{"compound": "P at the (221)[1-10] Σ9 STGB of fcc Cu", "system": "substituting for Cu, 5.21 solute atoms per nm²", "method": "LAK + Landauer transport", "remark": "the same calculation in r2SCAN missed its lab check on pure metals' clean boundaries; may not be converged", "specific resistance added to the clean boundary's [fΩ m²]": 0.34, "specific resistance [fΩ m²]": 0.594, "mean electron reflection probability [%]": 40.3, "Landauer conductance per area [×10¹⁵ S/m²]": 0.6783}
{"compound": "reaction Ru(EtCp)2* → Ru(cyclo[C(CHCH3)CHCHCHCH])(EtCp)* + H* on Ru(0001) precovered with 5.0 O per nm²", "system": "1.59 nm² cell", "method": "RPBE//rev-vdW-DF2", "remark": "the barrier may be too high, as the path starts above the reactants' lowest state", "energy of the transition state less that on the clean surface, both relative to the gas [eV]": 0.38}
{"compound": "Mo-doped Σ9 (114)[1-10] symmetric tilt grain boundary in bcc W", "system": "substituting for W 2.0 Å from the boundary plane, one solute atom per 0.85 nm²", "method": "r2SCAN", "remark": "this method missed its lab check", "segregation energy from a substitutional site in bulk W (negative if bound) [eV]": -0.14}
{"compound": "wet-etch step in which aqueous F⁻ with NH4⁺ cleaves the Si-Si bond of Si(SiH3)F2-SiH3 (cluster model of Si)", "system": "3 further explicit waters, etchant at 1 mol/L, its parts already together, associative path", "method": "PBE0-D3(BJ)/SMD//B3LYP-D4", "remark": "this method missed its lab check; the change with temperature is unreliable", "log10 of the Eyring rate per bond in s⁻¹ (80 °C, 1 mol/L of preassociated etchant)": 2.0}
{"compound": "third intermediate in the aqueous cleavage of the Si-O bond of SiF3-OSi(OH)3 (a cluster model of SiO2) by water (helped by NH4⁺)", "system": "3 further explicit waters, etchant at 1 mol/L, associative path; at this point: adduct", "method": "B3LYP-D4/C-PCM", "Si-O distance (bond to the leaving group) [Å]": 1.857}
{"compound": "HBr adsorbed on θ-TaN(0001), with a full layer of NH in the places of the next N", "system": "coverage 1.12 per nm², reacted: split into Br (unbound) and H (on N), 1 Br-H bond opened", "method": "r2SCAN+rVV10", "remark": "not checked against measurements; an idealized termination; other products may be lower", "reactive adsorption energy from the gas (negative if exothermic) [eV]": -0.80}
{"compound": "C40 MoSi2", "system": "interstitial Ta atom (Ta_i), with the pure elements as reservoirs", "method": "rev-vdW-DF2 with HSE06 band edges", "remark": "an unsure finite-size correction; a lower state may be missing; the guest may have taken a host atom's site; not checked against measurements", "formation energy with Fermi level in mid gap [eV]": 8.37, "most stable charge with Fermi level in mid gap [e]": -1}
{"compound": "gaseous RhBr2", "system": "name: rhodium dibromide", "method": "ωB97X-D3(BJ)", "Hirshfeld charge on the Rh atom [e]": 0.44, "Hirshfeld charge on each Br atom [e]": -0.22, "Hirshfeld spin population on the Rh atom": 2.38, "Hirshfeld spin population on each Br atom": 0.31}
{"compound": "a-SiO2 with an OH site density of 4.1 sites/nm²", "system": "reaction [C2F3O2]* + Hf(NMe2)4 → NMe2* + [C2F3O2]Hf(NMe2)3 (Hf(NMe2)4 = tetrakis(dimethylamido)hafnium) at a full inhibitor layer of CF3COOH (bound by CF3COOH + OH* → C2O2F3* + H2O; 3.4 per nm²), 1.45 nm² cell", "method": "optB88-vdW//r2SCAN+rVV10", "remark": "not checked against measurements; a higher saddle may lie on the way; from a constrained structure, not a true saddle; one patch of a glass that a learned potential made; the slab has a lower form", "transition-state energy (relative to the separated reactants) [eV]": -0.82}
{"compound": "AlHI adsorbed on Al-terminated γ-TiAl(110)", "method": "r2SCAN+rVV10//rev-vdW-DF2", "remark": "the same calculation in rev-vdW-DF2 missed its lab check; some starts fell apart, so it may be short-lived; the slab's lower magnetic state isn't used", "formation energy (against Al(s) and HI(g)) [eV]": -2.18}
{"compound": "bilayer of GaSe-type In2SSe (S-In-In-Se from the bottom) on InSe sliding from AbbA BccB to AbbA CaaC stacking", "system": "sites lettered from the bottom, anions in capitals, strained to a common lattice", "method": "rev-vdW-DF2", "remark": "not checked against measurements; sensitive to the choice of valence shells", "interlayer binding energy (in AbbA BccB stacking) [meV/Å²]": 15.83, "sliding barrier (out of AbbA BccB stacking) [meV per unit cell]": 21.67, "sliding barrier per area (out of AbbA BccB stacking) [meV/Å²]": 1.568, "sliding barrier (out of AbbA CaaC stacking) [meV per unit cell]": 19.81, "peak interlayer shear stress (out of AbbA BccB stacking) [MPa]": 341}
{"compound": "Gd-doped wurtzite AlN with Gd on 41.7% of cation sites", "system": "stress-free, one quasi-random Al28Gd20N48 cell", "method": "LDA", "longitudinal sound speed along c at open circuit [km/s]": 6.24}
{"compound": "gaseous tricarbonyl(1,3-cyclohexadiene)ruthenium (Ru(chd)(CO)3)", "system": "O atom (bonded to C; one of 3 alike), isolated molecule", "method": "HSE06 ΔSCF on r2SCAN+rVV10 geometries", "remark": "its lab check passed, but lacked some of these elements", "core-level O 1s binding energy (from the vacuum level, calibrated to one measured line) [eV]": 539.25, "core-level O 1s binding-energy shift (relative to O bonded to 2 H in gaseous H2O) [eV]": -0.65}
{"compound": "Rh", "space_group": "No. 225", "system": "interstitial F diffusion, at the highest saddle for diffusion in three dimensions, F next to 6 Rh", "method": "r2SCAN", "vibrational energy ħω of F in the fixed host (lower of two modes across the path) [meV]": 33, "vibrational energy ħω of F in the fixed host (higher of two modes across the path) [meV]": 34}
{"compound": "NiAs-type CuSn", "space_group": "P63/mmc", "system": "r2SCAN structure", "method": "HSE06 + Boltzmann transport with a constant mean free path", "remark": "not checked against measurements", "transverse orbital magnetoresistance Δρ/ρ (averaged over three axes, with field times mean free path at 100 T nm) [%]": 1.1, "transverse orbital magnetoresistance Δρ/ρ (averaged over three axes, with field times mean free path at 1000 T nm) [%]": 31, "longitudinal orbital magnetoresistance Δρ/ρ (averaged over three axes, with field times mean free path at 100 T nm) [%]": 0.56, "longitudinal orbital magnetoresistance Δρ/ρ (averaged over three axes, with field times mean free path at 1000 T nm) [%]": 15}
{"compound": "scission of surface-bound Al(C2H5)3 into surface-bound Al(C2H5)2 and C2H5 on the Al/Ir termination of IrAl(110)", "method": "RPBE//rev-vdW-DF2", "remark": "it probably has a faster way to split; no saddle, as the path falls straight to the products; the top lies below the separated reactants or products", "energy of the proposed path's top relative to the gas-phase reactant [eV]": -0.62}
{"compound": "reaction FeI(CO)3(g) + e⁻ → Fe(CO)3⁺(g) + I⁻(g) + e⁻", "method": "r2SCAN-D4//ωB97X-D3(BJ)", "remark": "not checked against measurements; a ground state's spin is unsure", "thermochemical threshold energy at 0 K [eV]": 7.27}
{"compound": "As on Ga's site with added H near the interface of Al2O3 on As-terminated In0.5Ga0.5As(001)", "system": "8.3 Å into the In0.5Ga0.5As from interface 1, the upper As-terminated (001) face of In0.5Ga0.5As against Al2O3", "method": "r2SCAN", "remark": "one site in one model; the passivant doesn't stay bonded at the defect; not checked against measurements", "binding energy (positive if bound) relative to interstitial H 9.1 Å into the In0.5Ga0.5As (Fermi level at the VBM of In0.5Ga0.5As) [eV]": 0.59, "binding energy (positive if bound) relative to interstitial H 9.1 Å into the In0.5Ga0.5As (Fermi level at mid-gap of In0.5Ga0.5As) [eV]": 0.69, "binding energy (positive if bound) relative to interstitial H 9.1 Å into the In0.5Ga0.5As (Fermi level at the CBM of In0.5Ga0.5As) [eV]": 0.78}
{"compound": "the reaction Ti(CH3)* + H* → Ti* + CH4* on N/Ti-terminated TiN(100)", "method": "optB88-vdW//rev-vdW-DF2", "remark": "the same calculation in rev-vdW-DF2 missed its lab check; the saddle is only one stage's, and another may be higher; a lower minimum lies just before the saddle; DFT didn't follow the whole path", "activation barrier from the separately adsorbed reactants [eV]": 0.29}
{"compound": "single Ag adatom on a pseudomorphic monolayer Ag film on Mo(110)", "method": "PBEsol", "remark": "the same calculation in r2SCAN+rVV10 missed its lab check on metal adatoms; the clean slab's structure differs between functionals; the added element's arrangement is assumed", "adsorption energy from the free atom (negative if bound) [eV]": -2.524}
{"compound": "bixbyite In2O3", "space_group": "No. 206", "system": "vanadium substituting for In, on the In site with 6 O neighbours at a mean 2.19 Å, net spin 1 μB at charge +1 and 2 μB at charge 0", "method": "HISS", "mass-weighted displacement ΔQ between the charge states (+1/0) [amu^½ Å]": 1.96, "largest displacement of an atom between the charge states (+1/0) [Å]": 0.23}
{"compound": "a-InGaZnO4 (cooling rate 3 K/ps)", "system": "O atom (bonded to 2 In and 1 Zn at 1.97 to 2.17 Å), defect-free, quenched sample 1", "method": "r2SCAN with semicore states", "remark": "such values missed their lab check; a learned potential made the glass", "quadrupole coupling C_Q of ¹⁷O [MHz]": 4.29}
{"compound": "free-standing (001) slab of polar orthorhombic (Pca21) HfO2 with 6 cation layers", "system": "polar axis c, in-plane lattice relaxed, with areas as cut, with 1 × (OH⁻ added on the positive face and H⁺ added on the negative face) per 26 Å² cell", "method": "PBEsol on r2SCAN+rVV10 geometries", "remark": "not checked against measurements; sensitive to the arrangement of H", "vacuum level at the polarization's positive face minus that at its negative face [eV]": 0.13}
{"compound": "reaction Ni(iPr-dad)2* → Ni(CH3CH(CH2)NCHCHNCH(CH3)CH3)(iPr-dad)* + H* on Ni-terminated δ-Ni2Si(100) (axes b < a < c)", "system": "iPr-dad: 1,4-diisopropyl-1,4-diazabutadiene", "method": "rev-vdW-DF2", "remark": "this method puts whole depositions too far uphill", "reaction energy (each species adsorbed separately) [eV]": -0.94}
{"compound": "Au", "space_group": "No. 225", "system": "unsupported (100) film with a thickness of 3.1 nm, made, 15 atomic layers, 300 K, current along [011], by projection on atomic spheres", "method": "r2SCAN", "share of the ballistic conductance carried by surface states (over 75% of their weight within 5 Å of the surface) [%]": 0.0}
{"compound": "single indium adatom on a bare MgO(100) surface", "system": "unreacted with the surface", "method": "rev-vdW-DF2", "remark": "the same calculation in r2SCAN+rVV10 missed its lab check", "binding energy against the free atom (positive if bound) [eV]": 0.71}
{"compound": "2H-WS2 (P63/mmc) with Cl on 2.08% of the S sites (7.7×10²⁰ cm⁻³)", "system": "bulk layered crystal, periodic array of neutral dopants, at the undoped r2SCAN+rVV10 lattice, no spin-orbit coupling", "method": "TASK on r2SCAN+rVV10 geometries", "remark": "not checked against measurements; its carriers are neither clearly free nor bound", "energy of the conduction valley at 0.25 of the way from K to H relative to the band edge (undoped host) [eV]": 0.022}
{"compound": "aqueous-phase scission of the Si-O linkage by H3PO4 in the Si(CH3)(OH)2-OSiH3 cluster representing a low-κ SiCOH dielectric", "system": "3 further explicit waters, etchant at 1 mol/L, associative path", "method": "ωB97M-V/SMD//B3LYP-D4", "remark": "this method missed its lab check", "Gibbs energy barrier at 25 °C (largest rise from the reactants or any minimum reached first) [kJ/mol]": 85.2, "log10 of the Eyring rate per bond in s⁻¹ (25 °C, 1 mol/L of etchant)": -2.1, "log10 of the second-order Eyring rate constant per bond in L mol⁻¹ s⁻¹ (25 °C, dilute limit)": -2.1}
{"compound": "gas-phase reaction Zr(OH)3 → Zr(OH)2 + OH", "method": "PBE0-D3(BJ)", "Zr-O distance to the leaving ligand in the reactant [Å]": 1.923, "total Wiberg-Mayer bond order to the leaving ligand": 1.01, "relaxed force constant of the bond that breaks [N/m]": 387, "Bader charge on the leaving ligand in the reactant [e]": -0.70, "electronic dissociation energy to unrelaxed fragments [kJ/mol]": 566}
{"compound": "CH3I on Ni/Si-terminated NiSi(111)", "method": "detailed balance with unit sticking on optB88-vdW//rev-vdW-DF2", "remark": "the same calculation in rev-vdW-DF2 missed its lab check on binding energies", "log10 of the desorption rate constant in s⁻¹ (200 °C)": 8.7, "log10 of the desorption rate constant in s⁻¹ (300 °C)": 9.7, "log10 of the desorption rate constant in s⁻¹ (400 °C)": 10.4}
{"compound": "4H-CSi", "system": "defect pair of an interstitial H atom and an interstitial N atom (H_i–N_i), 4H polytype, charge 0, on the C site with 4 Si at 1.88 to 1.90 Å, atom: Si with 1 N at 1.69 Å and 3 C at 1.84 to 1.90 Å, 1.7 Å from the defect", "method": "PBEsol ΔSCF on r2SCAN geometries", "remark": "such values missed their lab check; the frozen core may make Si's shifts 10 to 20% too large", "core-level Si 2p binding-energy shift (relative to the same site in the perfect crystal) [eV]": -0.03, "core-level Si 2p binding-energy shift (relative to the mean over Si's sites in the perfect crystal) [eV]": -0.01}
{"compound": "R3m InGaZnO4 with Hf substituted for 6.25% of the Ga atoms (7.7×10²⁰ cm⁻³)", "system": "crystal with Ga and Zn in separate layers, periodic array of neutral dopants, at the undoped r2SCAN lattice, no spin-orbit coupling", "method": "TASK on r2SCAN geometries", "remark": "not checked against measurements", "dopant scattering potential for electrons (rms matrix element times cell volume, between states 0.60 Å⁻¹ apart and 1.09 eV from the band edge) [eV Å³]": 34}